{"compound": "bare Cu(111)", "system": "dicarbonyl(methylcyclopentadienyl)(nitrosyl)molybdenum adsorbed, 0.88 nm² cell, gas at 10 Pa", "method": "transition-state theory on r2SCAN+rVV10", "log10 of the equilibrium fractional coverage by the intact molecule, ignoring reactions (250 °C)": -2.4}
{"compound": "bare (111) face of platinum", "system": "bis(ethylbenzene)molybdenum adsorbed, 1.07 nm² periodic slab, gas held at 10 Pa", "method": "transition-state theory on r2SCAN+rVV10", "remark": "a structure isn't fully relaxed; crowded by its periodic images; its electronic state is in doubt; the adsorbed molecule has a nearly broken bond", "log10 of the equilibrium fractional coverage by the intact molecule, ignoring reactions (250 °C)": 0.0}
{"compound": "bare Mo(110)", "system": "tricarbonyl(cycloheptatriene)molybdenum adsorbed on a full inhibitor layer of (dimethylamino)trimethylsilane (bound by SiMe3(NMe2) → SiC5H14N* + ½ H2; 2.0 per nm²), 1.54 nm² cell, gas at 10 Pa", "method": "transition-state theory on r2SCAN+rVV10", "remark": "not checked against measurements; it binds more strongly between the inhibitors; with estimated vibrations", "log10 of the equilibrium fractional coverage by the intact molecule, ignoring reactions (250 °C)": -9.2}
{"compound": "amorphous SiO2 with 4.1 OH per nm²", "system": "(cyclopentadienyl)tris(dimethylamido)hafnium adsorbed on a full inhibitor layer of HCOOH (bound by HCOOH + OH* → CHO2* + H2O; 4.1 per nm²), less one molecule per cell,, 1.45 nm² cell, gas at 10 Pa", "method": "transition-state theory on ωB97M-V//r2SCAN+rVV10", "remark": "not checked against measurements; one patch of a glass that a learned potential made; the slab has a lower form; with estimated vibrations", "log10 of the equilibrium fractional coverage by the intact molecule, ignoring reactions (250 °C)": -5.0}
{"compound": "clean TiN(100)", "system": "SiH2I2 adsorbed on a full inhibitor layer of butanethiol (bound by BuSH → C4H9S* + ½ H2; 5.6 per nm²), 1.78 nm² periodic slab, gas held at 10 Pa", "method": "transition-state theory on r2SCAN+rVV10", "remark": "not checked against measurements; the reference layer relaxed to a lower form; with estimated vibrations", "log10 of the equilibrium fractional coverage by the intact molecule, ignoring reactions (400 °C)": -11.7}
{"compound": "amorphous Si3N4 with surface densities of 4.3 NH2 and 4.3 NH per nm²", "system": "SiH3Cl adsorbed, 1.16 nm² periodic slab, gas held at 10 Pa", "method": "transition-state theory on optB88-vdW//r2SCAN+rVV10", "remark": "not checked against measurements; one patch of a glass that a learned potential made; the slab has a lower form", "log10 of the equilibrium fractional coverage by the intact molecule, ignoring reactions (250 °C)": -5.3}
{"compound": "bare (0001) face of ruthenium", "system": "trihydrido(trimethylamine)aluminium adsorbed on a full inhibitor layer of aniline (bound by aniline → C6H6N* + ½ H2; 1.9 per nm²), less one molecule per cell,, 1.57 nm² periodic slab, gas held at 10 Pa", "method": "transition-state theory on optB88-vdW//r2SCAN+rVV10", "remark": "not checked against measurements; with estimated vibrations", "log10 of the equilibrium fractional coverage by the intact molecule, ignoring reactions (250 °C)": 0.0}
{"compound": "amorphous Al2O3 with 7.2 OH per nm²", "system": "(1,3-cyclohexadiene)(p-cymene)ruthenium adsorbed, 1.11 nm² cell, gas at 10 Pa", "method": "transition-state theory on optB88-vdW//r2SCAN+rVV10", "remark": "not checked against measurements; includes a surface proton's move; one patch of a glass that a learned potential made; the slab has a lower form", "log10 of the equilibrium fractional coverage by the intact molecule, ignoring reactions (250 °C)": -1.2}